formula	space group	case	functional	remark	energy relative to the R-3c phase [meV/atom]
Ag2F3	P4/mmm	-	LDA (VWN)	doubtful: it includes the strain energy of another functional's geometry	80.45
LaNiO3	Imma	-	DFT (LDA)	doubtful: it includes the strain energy of another functional's geometry	0.26
CO2	P42/mnm	input structure in space group P42/mnm	MACE-MPA-0 (machine-learned potential)	doubtful: it includes the strain energy of another functional's geometry	6.97
cubic RbPbCl3	-	-	WC	-	36.00